Calculated properties

At the r2SCAN level, a (110)-oriented MgLa2Al surface (space group P4/mmm) (film 10.7 angstroms in thickness) shows a surface energy of 0.9 J/m2.
According to PBEsol, CaAu4Cd2 (space group I4/mmm) has a volume of 20 Å³/atom.
At the PBEsol level, a (100)-oriented Sr3AsSb surface (space group Pmmn) (film 7.1 angstroms in thickness) shows an electron affinity of 3.7 eV.
According to r2SCAN+rVV10, a (100)-oriented V4Ru4Ni5 surface (space group I4/m) (film 9.2 angstroms in thickness) has a surface energy of 3.3 J/m2.
According to PBEsol, a (010)-oriented HCdOF surface (space group Pmn21) (film 11.0 angstroms in thickness) has an electron affinity of 4.8 eV.
At the r2SCAN+D3(BJ)-ATM level, Cs2SrSn2Se4 (space group C2/m) shows a volume of 35 Å³/atom.
At the SevenNet-0+D3(BJ) (machine-learned potential) level, O substituting for F (site 4 of 6) in BaBi2F12 (space group P-1) (1 in 24) shows a substitution energy of 2.9 eV.
At the PBEsol level, La2Pt3Zn4In (space group P-4m2) shows a density of states within about 0.4 eV of the Fermi level of 0.543 states/eV per atom.
According to PET-OMAD-S+D3(BJ) (machine-learned potential), BaGaAlSe4 (space group P4/nbm) has a formation energy of -1.1 eV/atom.
According to r2SCAN, a Bi atom occupying a Hf lattice site (next to 3 N) in Hf3Zr3CN3 (space group Cm) (substitution level 1/9) has a lattice constant a of 5.643 Å, a lattice constant b of 3.258 Å, a lattice constant c of 16.23 Å, a mean distance from the doped site to its 3 nearest neighbours of 2.919 Å and a change in volume per atom of 2.681 %.
According to r2SCAN, a Hf atom occupying a vanadium lattice site in CuMnVO4 (space group Cmcm) (substitution level 1/4) (remark: not the ground state) has a calculated widest gap near the Fermi level of 0.896 eV and a calculated gap between filled and empty levels of 0.000 eV.
According to PET-MAD-S 1.6 (machine-learned potential), TaW2Mo4 (space group I4mm) has a lowest optical phonon at the zone centre (negative if imaginary) of 71.52 cm⁻¹.
At the r2SCAN level, N substituting for O (next to 2 Sc and 1 Ta) in Sc2TaNbO8 (space group Immm) (12.5% N) shows a net spin moment of the cell of 1 μB.
At the vdW-DF3-opt2 level, Li4OBr2 (space group Fmmm) shows a volume of 15 Å³/atom.
According to LDA, Ga3AlSeTe5 (space group Cm) has a calculated band gap of 0.3 eV.
At the LDA level, a (11-20)-oriented NiCuSn2 surface (space group P-3m1) (film 8.0 angstroms in thickness) shows a work function of 4.8 eV.
According to PBEsol, a (101)-oriented NiAlNO surface (space group P4/nmm) (film 15.6 angstroms in thickness) has a density of states within about 0.2 eV of the Fermi level of 0.435 states/eV per atom.
According to r2SCAN+D3(BJ)-ATM+SOC, a (110)-oriented Ba2AuP surface (space group Fm-3m) (film 13.8 angstroms in thickness) has an ionization potential of 3.0 eV.
At the DD-r2SCANH level, a Pt atom occupying a Ta lattice site in tantalum pentoxide (Ta2O5) (space group Pmmn) (12.5% Pt-doped) (remark: doubtful: a hybrid seldom loses a moment, so this one has probably kept a false state from its start) shows a calculated widest gap near the Fermi level of 2.248 eV, a calculated gap between filled and empty levels of 0.000 eV, a net spin moment of the cell of 0.111 μB and a largest spin moment on one atom of 0.037 μB. In the lab, Ta2O5 (phase not stated) shows a band gap of 4.0 eV (n-type).
According to LDA, the (010) surface of Sr2Zn3O5 (space group Immm) (8.4 Å film) has an ionization potential of 4.3 eV.
At the r2SCAN+SOC level, a neutral missing Te atom in Y3AsTe2 (space group P-3m1) (calculated in a cell of 54 atoms) shows a density of states within about 0.4 eV of the Fermi level of 0.470 states/eV per atom.
At the PBEsol level, a Se atom occupying an O lattice site (6-fold site) in KNaGdTaO5 (space group P4/nmm) (substitution level 1/20) shows a net spin moment of the cell of 28 μB and a largest spin moment on one atom of 6.875 μB.
At the PET-MAD-S 1.6 (machine-learned potential) level, a neutral missing P atom (site 4 of 5) in In7P5Sb2 (space group P1) (28-atom supercell, referenced to the pure elements) shows a formation energy of 2.6 eV.
According to HSE06, Zn2SiGeP3Sb (space group P1) has a shear modulus (Hill average) of 48.15 GPa, a Young's modulus (Hill average) of 119.3 GPa, an energy of mixing from Zn2Si2P3Sb and Zn2Ge2P3Sb in the C2 structure of 0.116 meV/atom, a Poisson's ratio (Hill average) of 0.239, a longitudinal speed of sound in a polycrystal of 5.707 km/s and a transverse speed of sound in a polycrystal of 3.342 km/s.